Simulation summary

Calculations on perovskite SrTiO3 containing 1 Sr vacancy and 2 interstitial H per 4 formula units (stress-free monoclinic Cm phase, most stable ordering found, pseudocubic frame with a ≤ b ≤ c) with r²SCAN+rVV10 (remark: not checked against measurements) yield a lattice constant a of 3.873 Å, a lattice constant b of 3.874 Å, a lattice constant c of 3.957 Å, a volume per formula unit of 59.38 Å³, a mean bond angle at the anions that join octahedra of 162.1 degrees and a largest deviation of a cell angle from 90° of 0.1 degrees.

With CCSD(T)//ωB97X-D3(BJ), we obtain for the gas-phase dissociative electron attachment e⁻ + SbH2(NHMe) → SbH2 + NHMe⁻ (remark: not checked against measurements) a thermochemical threshold energy at 0 K of 1.89 eV.